Q: What does harmonic transition-state theory on rev-vdW-DF2 give for Al(CH₃)₂Cl* ⟶ Al(CH₃)Cl* + CH₃* on Al/Rh-terminated RhAl(110) with an Cl areal density of 5.9 atoms per nm² (1.01 nm² cell) (remark: this method missed its lab check on clean surfaces' barriers; the layer rearranges into a higher form than its reference, and a lower one may exist; an adsorbed state may be short-lived; the barrier may be too high, as the path starts above the reactants' lowest state; may be too fast, as any rise to the separated fragments isn't counted)?
A: The log10(kf/s⁻¹) at 200 °C is 9.7, the log10(kf/s⁻¹) at 300 °C is 10.4 and the log10(kf/s⁻¹) at 400 °C is 10.8.

Q: What does optB88-vdW//rev-vdW-DF2 give for the reaction Ni(CH2CHCH2)(Cp)* → Ni(CH2CCH2)(Cp)* + H* on Si-terminated NiSi2(111) precovered with 5.2 CH2CHCH2 per nm² (1.15 nm² cell) (remark: the same calculation in rev-vdW-DF2 missed its lab check on clean surfaces' barriers; the layer has a lower arrangement that the search missed; the surface itself rearranges; counts from the reactant's rearranged layer; the top may be too high, as its layer is in a higher form than the reactant's; the search may have missed a lower arrangement of the layer; it binds differently on the clean surface; the clean surface's value is doubtful)?
A: The TS energy shift, covered minus clean surface, gas-referenced is 2.60 eV.

Q: What does CCSD(T)//ωB97X-D3(BJ) give for vapor-phase MoO₂Cl₂(AsH₃) splitting into neutral MoO₂Cl₂ and AsH₃ fragments (remark: not checked against measurements; some of this molecule's thresholds have a large triples correction)?
A: The dissociation energy at 0 K is 0.08 eV.

Task: estimate the ωB97X-D3(BJ) result for the oxidative addition RhCl₃(g) + CH₃CH₂I(g) → Rh(C₂H₅)Cl₃I(g) (remark: a species has a lower, rearranged form).
Answer: r(C···I) in the product (cleaved bond) 3.39 angstrom, Mayer bond order of the broken C-I bond in the product 0.00, length of the new rhodium–carbon bond in the reaction product 2.05 angstrom, product Mayer bond order for the newly created Rh–C bond 0.95, length of the new rhodium–iodine bond in the reaction product 2.62 angstrom and product Mayer bond order for the newly created Rh–I bond 0.68

Task: estimate the HSE06+D3(BJ)//r2SCAN+rVV10 result for Re 2-mer on clean Si(100) reconstructed p(2×2) with buckled dimers (lowest form found, including any reaction with the surface) (remark: the same calculation in r2SCAN+rVV10 missed its lab check; an atom lies within the surface; the lowest form lies wholly beneath the top layer; it reacts with the surface, and a lower structure may well be missing; the program warned about an electronic state).
Answer: Eb = [n E_adatom/slab − E_cluster/slab − (n − 1) E_slab]/n -0.85 eV and E_bind per atom, free-atom reference (positive = stable) 6.20 eV

Task: estimate the transition-state theory on HSE06-D3(BJ)//r2SCAN+rVV10 result for the reaction O-Co(EtCp)* + H2O → O-Co(OH)* + EtCpH (co-reactant's ligand exchange; following O-H* + Co(EtCp)2 → O-Co(EtCp)* + EtCpH; the grafted Co is bonded to one O and one OH of the surface) on low-cristobalite SiO₂(101) with 4.9 single silanol groups per square nanometre (1.63 nm² cell) (remark: r2SCAN+rVV10 missed its lab check on barriers; a spin crossing wasn't calculated; the products lie above the transition state).
Answer: common logarithm of the barrier-crossing frequency per free site, in s⁻¹, from the gas at 1 Torr and 100 °C -0.9, common logarithm of the barrier-crossing frequency per free site, in s⁻¹, from the gas at 1 Torr and 200 °C -0.3, common logarithm of the barrier-crossing frequency per free site, in s⁻¹, from the gas at 1 Torr and 300 °C 0.1 and common logarithm of the barrier-crossing frequency per free site, in s⁻¹, from the gas at 1 Torr and 400 °C 0.4

Q: What does HSE06-D3(BJ)//r2SCAN+rVV10 give for the ligand transfer F* + SiCl2(CH3)2 → Cl* + SiFCl(CH3)2, which hands Cl to a top Ga atom (originally bonded to 5 F) on GaF3(01-12) at its fivefold site (2.01 nm² cell) (remark: not checked against measurements; the ligand ends on another atom)?
A: The reaction energy from the deepest bound state found to the separated products is 1.25 eV.

Q: What does DD-RSH-CAM give for a strontium dopant on a lead site in galena (PbS) (remark: this method missed its lab check)?
A: The only stable charge state q is 0.00 e.

Q: What does ωB97M-V/SMD//B3LYP-D4 give for the aqueous cleavage of the Si-O bond of Si(OH)3-OSi(OH)3 (a cluster model of SiO2) by H3PO4 (no further explicit waters, etchant at 1 mol/L, an alternative to the lowest path found, associative path) (remark: this method missed its lab check)?
A: The maximum Gibbs energy rise from the reactants or any minimum to a later transition state at 25 °C is 90.6 kJ/mol.

Task: estimate the r2SCAN+rVV10 result for an adsorbed Co monomer on Pt(111) stretched biaxially by 3% (remark: this method missed its lab check on metal adatoms; the slab's magnetism may be an artefact).
Answer: E_ads (vs. isolated atom, negative = bound) -4.318 eV

Task: estimate the PBEsol on HSE06 geometries result for the complex formed by a zirconium dopant on a hafnium site and a silicon dopant on a hafnium site in orthorhombic HfO₂ in Pca2₁ (charge +1, spin 1/2, about C1 symmetry, nucleus: O with 1 Zr at 2.00 Å and 2 Hf at 2.13 to 2.22 Å, 2.84 Å from the atom with the most spin) (remark: the electron may be partly the host's own).
Answer: isotropic part of the ¹⁷O hyperfine tensor -3.52 MHz, electron–nuclear dipolar coupling constant T for ¹⁷O (A∥ = A_iso + 2T) -5.98 MHz, ¹⁷O quadrupolar coupling constant CQ 1.52 MHz and N↑ − N↓ in the atom's Voronoi cell 0.037 electrons

Task: estimate the transition-state theory on RPBE//r2SCAN+rVV10 result for the reaction (O)2AlMe* + H2O → (O)2Al(OH)* + CH4 (co-reactant's ligand exchange; following O-H* + AlMe3 → O-AlMe2* + CH4 and then O-H* + O-AlMe2* → (O)2AlMe* + CH4; the grafted Al is bonded to two O and one OH of the surface) on (0001)-oriented α-Al₂O₃ with a hydroxylated surface, 15.3 bridge-bonded OH per nm² (1.37 nm² cell) (remark: r2SCAN+rVV10 missed its lab check on barriers).
Answer: base-10 logarithm of the rate constant (s⁻¹) at 300 °C, with the adsorbed state as the initial state 2.3

Q: What does HSE give for the rhodium interstitial in wurtzite GaN (charge +1, spin 1, about C3v symmetry, nucleus: Ga with 4 N at 1.92 to 2.02 Å and 1 Rh at 2.60 Å, 2.6 Å from the atom with the most spin, mean of 3 alike)?
A: The ⁶⁹Ga quadrupole coupling constant is -18.3 MHz, the EFG asymmetry parameter η is 0.66, the N↑ − N↓ in the atom's Voronoi cell is -0.004 electrons, the s contribution to the site's PAW-sphere spin magnetisation is -0.001 electrons and the Np↑ − Np↓ in the atom's PAW sphere is -0.001 electrons.

Task: estimate the HSE result for vanadium (V, which isn't a vacancy) on Ga's site in β-Ga2O3 in C2/m (charge +1, spin 1/2, on the Ga site with 6 O at a mean 2.00 Å, about Cs symmetry, nucleus: Ga with 6 O at 1.92 to 2.15 Å, 3.15 Å from the atom with the most spin, mean of 2 alike) (remark: the isotropic part lacks core polarization).
Answer: isotropic hf interaction constant a of ⁶⁹Ga 5.38 MHz and Ga-69 dipolar hyperfine constant A_dip (A∥ = A_iso + 2A_dip) 0.59 MHz

Q: What does r2SCAN on HSE06 geometries give for a chromium dopant on a boron site in cubic BN in F4̄3m (charge -1, spin 2, about Cs symmetry, nucleus: B with 4 N at 1.51 to 1.59 Å, 2.58 Å from the atom with the most spin, mean of 4 alike) (remark: in a test radical the isotropic part was over 25% off the all-electron value)?
A: The isotropic ¹¹B hyperfine coupling constant is 3.40 MHz and the axial part b of the boron-11 hyperfine tensor (where A∥ = a + 2b) is 1.21 MHz.

Q: What does HSE06 ΔSCF on r2SCAN geometries give for an In atom (with a share of the trapped electrons; neighbours O at 2.07, 2.17 and 2.18 Å; nearest metal In at 2.89 Å; 1.57 Å from the defect) at an O vacancy with one H 2.6 Å away (charge -1; as H on metal; the missing O was bonded to 2 In and 2 Zn; the metals nearest to the vacant site are In at 1.6 Å, In at 1.9 Å, Zn at 2.6 Å, Zn at 2.7 Å and Zn at 2.9 Å) in a-InGaZnO (In:Ga:Zn = 5:1:6) (remark: not checked against measurements; a learned potential made the glass; it may ionize in a larger cell; metals trap two of the electrons, and in HSE06 such forms are almost never as stable as charge +1; without the cell's charged background, about 0.2 eV higher per unit of positive charge)?
A: The In 3d core-level binding energy shift relative to the In average in the defect-free film is -0.67 eV.